O-site F in amorphous In-Ga mixed oxide ([In]:[Ga] = 1:5), O site, originally CN = 3 with r(O–Ga) = 1.83, 1.85 Å and r(O–In) = 2.13 Å, E_C − E_F = 0, w.r.t. ½F₂ and ½O₂
functional: HSE
remark: a learned potential made the glass; not checked against measurements; one site in one model; the ion has left its site, so it's more like an interstitial near a neutral vacancy
formation energy of the defect in the -1 charge state: 0.91 eV

c-C(CC)CHCH(O)CHCHCH/Mo(111)
functional: optB88-vdW//rev-vdW-DF2
remark: the same calculation in rev-vdW-DF2 missed its lab check
energy of formation from CH₄(g), H₂O(g) and H₂(g): 6.61 eV

molecular O₂ interstitial defect in amorphous InZnO (In/Zn = 1/3), cavity-adjacent site, triplet η¹-O₂ when q = 0, terminal O not metal-coordinated, bound O at r(Zn–O) = 2.30 Å, E_C − E_F = 0, relative to O₂(g)
functional: HSE
remark: a learned potential made the glass; not checked against measurements, and a related check on crystals missed; without dispersion; one site in one model
formation energy of the defect in the 0 charge state: 1.55 eV
formation energy of the defect in the -1 charge state: 0.97 eV
formation energy of the defect in the -2 charge state: 0.65 eV

Ti(N(CH3)2) adsorbed on Si-terminated C49-TiSi2(021) (axes a < c < b)
functional: optB88-vdW//rev-vdW-DF2
remark: the same calculation in rev-vdW-DF2 missed its lab check
ΔE_form (ref. Ti(s), CH₄(g), NH₃(g), H₂(g)): -0.11 eV

SiH₃ on the (0001) surface of ruthenium precovered with 11.8 oxygen atoms per nm², supercell area of 1.02 nm²
functional: RPBE//rev-vdW-DF2
remark: the same calculation in rev-vdW-DF2 missed its lab check on clean surfaces
energy of formation from SiH₄(g) and H₂(g): -0.11 eV
coverage-induced change in adsorption energy from the clean surface (positive if weaker): 1.85 eV

cyclo[CCHCHCHCH] adsorbed on Mo/Si-terminated tetragonal MoSi2(110)
functional: rev-vdW-DF2
remark: this method missed its lab check
energy of formation from CH₄(g) and H₂(g): 5.03 eV

interstitial O in a-InGaZnO₄ cooled at a rate of 3 K ps⁻¹, at a site where it rests at charge 0 as a peroxide ion, with O bonded to Ga at 2.04 Å, Zn at 2.13 Å, In at 2.27 Å, and O bonded to In at 2.16 Å, In at 2.20 Å, Fermi level at the conduction band minimum, against ½O2
functional: r²SCAN
remark: a learned potential made the glass; not checked against measurements, and a related check on crystals missed; a single hole may be bound too weakly; one site in one model
formation energy of the defect in the -1 charge state: 0.09 eV

CCN adspecies on the Al termination of Al₃Ti(110)
functional: optB88-vdW//rev-vdW-DF2
remark: the same calculation in rev-vdW-DF2 missed its lab check
energy of formation from CH₄(g), NH₃(g) and H₂(g): 2.72 eV

Si vacancy defect near the (110) Si/SiO₂ interface, in Si, 6.7 Å from interface 1, site coordinated by 4 Si, E_F at the Si VBM, chemical potential referenced to Si
functional: HSE
remark: one site in one model; a nearby site is lower; a lower state of another sort isn't counted; not checked against measurements
formation energy, charge state +2: 4.20 eV
formation energy, charge state -2: 5.74 eV

Sc(CH₃)Br₂ on the Al/Sc-terminated (111) surface of Al₃Sc
functional: r²SCAN+rVV10//rev-vdW-DF2
remark: the same calculation in rev-vdW-DF2 missed its lab check
ΔE_form (ref. Sc(s), HBr(g), CH₄(g), H₂(g)): -5.21 eV

SiH₂Cl adspecies on the Si termination of Mo₃Si(110)
functional: RPBE//rev-vdW-DF2
remark: the same calculation in rev-vdW-DF2 missed its lab check
energy of formation from SiH₄(g), HCl(g) and H₂(g): -1.35 eV

atomic H adsorbed on Al-terminated θ-CuAl2(001) precovered with 4.1 C2H5 per nm², supercell area of 1.46 nm²
functional: optB88-vdW//rev-vdW-DF2
remark: the same calculation in rev-vdW-DF2 missed its lab check on clean surfaces; the surface itself rearranges
formation energy E_f with respect to gaseous H₂: -0.18 eV
coverage-induced change in adsorption energy from the clean surface (positive if weaker): -0.04 eV

CH₃C(N)CO/Cu(111) adsorption system
functional: RPBE//rev-vdW-DF2
remark: the same calculation in rev-vdW-DF2 missed its lab check
formation energy relative to CH₄(g), NH₃(g), H₂O(g) and H₂(g): 6.46 eV

O at an interstitial site in amorphous In-Ga-Zn oxide (In:Ga:Zn = 1:1:2 at. ratio), at a site where it rests at charge 0 as a peroxide ion, with O bonded to Zn at 1.98 Å, In at 2.30 Å, In at 2.33 Å, and O bonded to Zn at 2.05 Å, Zn at 2.30 Å, Fermi level at the conduction band minimum, against ½O2
functional: DD-PBE0
remark: a learned potential made the glass; not checked against measurements, and a related check on crystals missed; one site in one model
formation energy of the defect in the 0 charge state: 0.96 eV
formation energy of the defect in the -2 charge state: -2.55 eV

CH₃C(O)₂CHC(CH₃)O/Co(0001) adsorption system
functional: optB88-vdW//rev-vdW-DF2
remark: the same calculation in rev-vdW-DF2 missed its lab check
energy of formation from CH₄(g), H₂O(g) and H₂(g): 4.37 eV

CH₃CHCHCH₂/Ir(111) adsorption system
functional: rev-vdW-DF2
remark: this method missed its lab check
energy of formation from CH₄(g) and H₂(g): 2.06 eV

SiH2F adsorbed on Ni-terminated δ-Ni2Si(100) (axes b < a < c)
functional: rev-vdW-DF2
remark: this method missed its lab check
energy of formation from HF(g), SiH₄(g) and H₂(g): -3.00 eV

Ru(dmbd)(CO) adsorbed on Ru/Si-terminated CsCl-type RuSi(110), dmbd: 2,3-dimethylbutadiene
functional: optB88-vdW//rev-vdW-DF2
remark: the same calculation in rev-vdW-DF2 missed its lab check
ΔE_form (ref. Ru(s), CH₄(g), H₂O(g), H₂(g)): 5.73 eV

an As vacancy near the interface of Al2O3 on cation-terminated In0.5Ga0.5As(001), 1.9 Å into the In0.5Ga0.5As from interface 2, the lower cation-terminated (001) face of In0.5Ga0.5As against Al2O3, at a site bonded to 2 Ga + 2 In, Fermi level at the VBM of In0.5Ga0.5As, against grey As
functional: HSE
remark: one site in one model; the defect moves or rebonds away from this site; not checked against measurements
formation energy, charge state +3: 1.27 eV
formation energy, charge state +2: 1.67 eV

vacant N site near the junction of Si₃N₄ with the (001) surface of Si, depth 3.3 Å in a-Si₃N₄ from interface 2, site with 3 Si bonds, Fermi level at the Si valence-band maximum, referenced to N₂ molecules
functional: r²SCAN
remark: one site in one model; not checked against measurements
formation energy, charge state 0: 4.03 eV
formation energy, charge state -1: 3.82 eV

one N atom replacing one O atom in amorphous In-Ga-Zn oxide (In:Ga:Zn atomic ratio 3:1:1), site average, E_F at the conduction-band edge, referenced to ½N₂ and ½O₂
functional: DD-PBE0
remark: a learned potential made the glass; not checked against measurements, and a related check on crystals missed
formation energy of the defect in the +1 charge state: 5.53 eV
formation energy of the defect in the -1 charge state: 3.84 eV

molecular N₂ interstitial defect in amorphous InZnO (In/Zn = 2/1), E_F = E_CBM, with respect to N₂(g), site bordering a void, geometry at charge 0: N₂ molecule, one N with d(N–Zn) = 2.32 Å, the other without metal bonds
functional: HISS
remark: a learned potential made the glass; not checked against measurements; without dispersion; one site in one model
formation energy of the defect in the 0 charge state: 1.33 eV

CH₃CCHC(CH₂)O on the Al/Co-terminated (110) surface of CoAl
functional: optB88-vdW//rev-vdW-DF2
remark: the same calculation in rev-vdW-DF2 missed its lab check
energy of formation from CH₄(g), H₂O(g) and H₂(g): 4.35 eV

Ti(HCl)(NH2)CpCl adsorbed on N/Ti-terminated TiN(100)
functional: optB88-vdW//rev-vdW-DF2
remark: the same calculation in rev-vdW-DF2 missed its lab check; close to its periodic image, so may depend on the cell's size; some starts fell apart, so it may be short-lived
reaction energy of formation from solid titanium and the gases CH₄, HCl, NH₃ and H₂: 1.03 eV

F on O's site in amorphous Ga-Zn oxide (Ga:Zn = 1:2), at an O site originally bonded to Ga at 1.82 Å, Zn at 1.92 Å, Zn at 1.99 Å, Fermi level at the conduction band minimum, against ½F2 and ½O2
functional: HSE06 (relaxed in HSE06)
remark: a learned potential made the glass; not checked against measurements; one site in one model; includes a lasting rearrangement of the glass
formation energy of the defect in the -1 charge state: 0.64 eV

F_i defect in amorphous In-Zn oxide, cation ratio In:Zn = 1:1, site where it relaxes to a fluoride ion in charge state -1, d(F–In) = 2.10, 2.45 Å, d(F–Zn) = 2.44 Å, E_F = E_CBM, μ_F = ½E(F₂)
functional: HISS
remark: a learned potential made the glass; not checked against measurements; one site in one model
formation energy of the defect in the -1 charge state: -3.68 eV

F on O's site in amorphous In-Ga-Zn oxide (In:Ga:Zn = 1:1:4), at an O site originally bonded to Ga at 1.85 Å, Ga at 1.85 Å, Zn at 1.92 Å, Fermi level at the conduction band minimum, against ½F2 and ½O2
functional: HSE06 (relaxed in HSE06)
remark: a learned potential made the glass; not checked against measurements; one site in one model; the ion has left its site, so it's more like an interstitial near a neutral vacancy; includes a lasting rearrangement of the glass
formation energy of the defect in the -1 charge state: 0.71 eV

PO adsorbed on Si-terminated IrSi(011) (axes b < a < c)
functional: optB88-vdW//rev-vdW-DF2
remark: the same calculation in rev-vdW-DF2 missed its lab check
energy of formation from H₂O(g), PH₃(g) and H₂(g): -1.93 eV

adsorbed cyclic CH₂CH₂CH₂CH₂CH on the NiSi(111) surface exposing both Ni and Si
functional: r²SCAN+rVV10//rev-vdW-DF2
remark: the same calculation in rev-vdW-DF2 missed its lab check
energy of formation from CH₄(g) and H₂(g): 3.07 eV

O_i defect in amorphous In-Ga oxide, cation ratio In:Ga = 1:1, at a site where it rests at charge 0 as a peroxide ion, with O bonded to In at 2.19 Å, In at 2.24 Å, Ga at 2.33 Å, and O bonded to Ga at 1.87 Å, In at 2.36 Å, Fermi level at the conduction band minimum, against ½O2
functional: DD-PBE0
remark: a learned potential made the glass; not checked against measurements, and a related check on crystals missed; a single hole may be bound too weakly; one site in one model
formation energy of the defect in the -1 charge state: 0.08 eV

CCN on the Co/Si-terminated (100) surface of CoSi
functional: r²SCAN+rVV10//rev-vdW-DF2
remark: the same calculation in rev-vdW-DF2 missed its lab check; the slab's lower magnetic state isn't used
energy of formation from CH₄(g), NH₃(g) and H₂(g): 4.59 eV

Rh(CH₃C(O)CHC(CH₂)O)(CO)₂(ads) on Rh(111)
functional: optB88-vdW//rev-vdW-DF2
remark: the same calculation in rev-vdW-DF2 missed its lab check
ΔE_form (ref. Rh(s), CH₄(g), H₂O(g), H₂(g)): 6.17 eV